DFT results

## LiMgAg3 (P21/m, #11)
DFT-r2SCAN results
ΔEf: -0.16 eV per atom